First-principles data

PBEsol predicts that tetragonal CdSe3Zn2 (space group I-4m2, #119) has a VRH shear modulus G of 22.74 GPa, a VRH Young's modulus of 60.56 GPa, an elastic modulus C11 of 96.33 GPa, an elastic modulus C12 of 31.52 GPa and an elastic modulus C13 of 50.81 GPa.

PET-OMAD-S (machine-learned potential) predicts that aurostibite (AuSb2) has a VRH shear modulus G of 24.19 GPa, a VRH Young's modulus of 66.03 GPa, an elastic modulus C11 of 120.8 GPa, an elastic modulus C12 of 62.00 GPa, an elastic modulus C44 of 21.22 GPa and a Hill-averaged Poisson ratio of 0.365.

PET-OMAD-S (machine-learned potential) gives L12 AuCu3 a VRH shear modulus G of 48.43 GPa, a VRH Young's modulus of 131.3 GPa, an elastic modulus C11 of 191.4 GPa, an elastic modulus C12 of 130.9 GPa, an elastic modulus C44 of 66.40 GPa and a Hill-averaged Poisson ratio of 0.355. Experiment gives it a C11 of 190.7 GPa (fcc, single crystal, ordered), a C12 of 138.3 GPa (single crystal) and a C44 of 66.3 GPa (single crystal). Experiment gives AuCu3 (fcc, Fm-3m) a Young's modulus of 114.74 GPa (polycrystal).

PET-OMAD-S (machine-learned potential) predicts that orthorhombic ordered Hf0.5Ti0.5B2 (space group Pmmm, #47) has a VRH shear modulus G of 222.1 GPa, a VRH Young's modulus of 506.4 GPa, a maximum phonon frequency at Γ (simulation cell) of 883.1 cm^-1, a ΔH_mix relative to TiB2 (P6/mmm) and HfB2 (P6/mmm) of 21.76 meV per atom, a Hill-averaged Poisson ratio of 0.140 and a longitudinal wave speed cL in a polycrystal of 8.050 km/s.

PBEsol predicts that trigonal CdSSeZn (space group P3m1, #156) has a VRH shear modulus G of 21.33 GPa, a VRH Young's modulus of 57.50 GPa, an elastic modulus C11 of 91.22 GPa, an elastic modulus C12 of 49.90 GPa and an elastic modulus C13 of 42.90 GPa.

PET-OMAD-S (machine-learned potential) predicts that zinc blende AsGa (space group F-43m, #216) has a VRH shear modulus G of 37.59 GPa, a VRH Young's modulus of 94.23 GPa, an elastic modulus C11 of 97.14 GPa, an elastic modulus C12 of 46.93 GPa, an elastic modulus C44 of 49.27 GPa and a Hill-averaged Poisson ratio of 0.253. As measured, it has a shear modulus of 46.6 GPa, a Young's modulus of 116 GPa, a C11 of 119 GPa (300 K), a C12 of 53.8 GPa (zinc blende, 300 K), a C44 of 59.9 GPa (zincblende, 300 K) and a Poisson's ratio of 0.25.

PBEsol predicts that zinc-blende GaP (space group F-43m) (-1% biaxial strain in the (111) plane) has a VRH shear modulus G of 53.62 GPa, a VRH Young's modulus of 134.5 GPa, a strain-induced change in total energy of 2.560 meV per atom, a Hill-averaged Poisson ratio of 0.254 and a longitudinal wave speed cL in a polycrystal of 6.203 km/s. Experiment gives unstrained GaP (F-43m) a shear modulus of 56.5 GPa, a Young's modulus of 140 GPa, a Poisson's ratio of 0.31 (single crystal) and a longitudinal speed of sound of 6.32 km/s (298 K).

PET-OMAD-S (machine-learned potential) gives YIn2Cu3O6 (space group C2/m) a VRH shear modulus G of 31.27 GPa, a VRH Young's modulus of 86.74 GPa, a maximum phonon frequency at Γ (simulation cell) of 655.6 cm^-1, a ΔH_mix relative to YCuO2 (R-3m) and InCuO2 (R-3m) of 23.49 meV per atom, a Hill-averaged Poisson ratio of 0.387 and a longitudinal wave speed cL in a polycrystal of 5.351 km/s.

PBEsol gives InB3N4 (space group P-43m) a VRH shear modulus G of 151.5 GPa, a VRH Young's modulus of 384.4 GPa, an elastic modulus C11 of 456.3 GPa, an elastic modulus C12 of 186.9 GPa and an elastic modulus C44 of 163.9 GPa.

PBEsol gives 3R-AlCuO2 a VRH shear modulus G of 82.26 GPa, a VRH Young's modulus of 214.5 GPa, an elastic modulus C11 of 301.9 GPa, an elastic modulus C12 of 77.06 GPa and an elastic modulus C33 of 580.8 GPa.

PET-OMAD-S (machine-learned potential) predicts that AgGaTe2 (space group I-42d) has a VRH shear modulus G of 17.34 GPa, a VRH Young's modulus of 46.23 GPa, an elastic modulus C11 of 61.95 GPa, an elastic modulus C12 of 39.60 GPa, an elastic modulus C13 of 38.43 GPa and an elastic modulus C33 of 57.90 GPa.

PBEsol gives cubic BSc3Sn (space group Pm-3m, #221) a VRH shear modulus G of 73.01 GPa, a VRH Young's modulus of 171.9 GPa, an elastic modulus C11 of 208.3 GPa, an elastic modulus C12 of 29.01 GPa, an elastic modulus C44 of 63.63 GPa and a Hill-averaged Poisson ratio of 0.177.

PBEsol gives K8TeSe3 (space group Pm-3m) a VRH shear modulus G of 8.19 GPa, a VRH Young's modulus of 21.09 GPa, a maximum phonon frequency at Γ (simulation cell) of 154.0 cm^-1, a ΔH_mix relative to K2Te (Fm-3m) and K2Se (Fm-3m) of 6.234 meV per atom, a Hill-averaged Poisson ratio of 0.287 and a longitudinal wave speed cL in a polycrystal of 3.362 km/s.

PBEsol gives hexagonal SeZn (space group P6_3/mmc, #194) a VRH shear modulus G of 11.77 GPa, a VRH Young's modulus of 33.71 GPa, an energy relative to wurtzite of 267.2 meV per atom and a Hill-averaged Poisson ratio of 0.433. Experimentally, SeZn (F-43m) has a shear modulus of 28.5 GPa (polycrystal) and a Poisson's ratio of 0.28 (polycrystal, CVD). Experimentally, SeZn (zincblende, F-43m) has a Young's modulus of 67 GPa.

PBEsol predicts that chalcopyrite CuInTe2 (at 6 GPa) has a VRH shear modulus G of 19.56 GPa, a VRH Young's modulus of 54.20 GPa, an elastic modulus C11 of 94.27 GPa, an elastic modulus C12 of 71.70 GPa and an elastic modulus C13 of 70.72 GPa. When CuInTe2 (chalcopyrite, I-42d) at ambient pressure is measured, the Young's modulus is 64 GPa (ultrasound).

PET-MAD-S 1.6 (machine-learned potential) predicts that Nb2HfC (space group P63/mmc) has a VRH shear modulus G of 49.39 GPa, a VRH Young's modulus of 134.2 GPa, an elastic modulus C11 of 243.6 GPa, an elastic modulus C12 of 136.6 GPa, an elastic modulus C13 of 96.73 GPa and an elastic modulus C33 of 278.3 GPa.